First-principles data

[r2SCAN+rVV10] spinel mercury indium sulfide: mass density = 5.74 g/cm^3, energy above the convex hull of competing phases = -32 meV per atom, cohesion energy = 3.26 eV/atom; vs expt.: density = 5.79 g/cm³ (spinel)
[r2SCAN+rVV10] SrAgAs (#194), temperature: 300, grain: 50: lattice contribution to the c-axis thermal conductivity at room temperature from Boltzmann transport theory at the r2SCAN level = 2.27 W/m·K, lattice thermal conductivity relative to bulk for a grain size of 50 nm at room temperature (dispersion-corrected r2SCAN) = 65 %
[r2SCAN+rVV10] Sr4AlNbO8 (#14): enthalpy of formation = -3.26 eV/atom
[DFT-HSE06] Mg2InSbTe2 (#156), carriers: holes: HSE06 hole effective mass along the lightest direction = 0.15 mₑ, assured hole density-of-states effective mass (HSE06) = 0.52 mₑ, HSE06 hole complexity factor = 3.5, assured HSE06 complexity factor for holes = 3.5, minimum vertical separation between the two highest valence bands near the VBM (HSE06) = 0.28 eV
[r2SCAN+rVV10] Au2SbAsTe2 (#14): enthalpy of formation = -0.08 eV/atom
[DFT-r2SCAN] MgZnBr4 (#110), (101) face (remark: may be polar): surface energy per unit area = 0.22 J/m^2
[r2SCAN+U+rVV10] LiCuO2 (Fd-3m): enthalpy of formation = -1.25 eV/atom
[r2SCAN+U] CuZnAsO4 (#144): mean atomic volume = 14.2 A^3/atom
[r2SCAN+U] Na2NiHfO4 (#13): mass density = 6.37 g/cm^3, energy above the convex hull of competing phases = 22 meV per atom
[r2SCAN+U] Li5Cu3Ti4O12 (#12): net spin moment = 0.00 μ_B/atom
[r2SCAN, with independent particles] HfTiTa2Re4 (#123): optical constant k of the film at 365 nm = 2.81, n (film, λ = 365 nm) = 4.03
[r2SCAN+DMFT at 600 K with no U on the anions] NiScO3 (#14), double counting: following, bands: r2scan, kelvin: 600, wavelength: 633: DMFT reflectance at 633 nm = 22 %, DMFT absorption coefficient at 633 nm = 15.0 per μm, photon energy at which an insulator's DMFT absorption coefficient reaches 5 μm⁻¹ = 0.7 eV, fraction of incident solar energy absorbed by the 200 nm insulating layer in DMFT = 92 %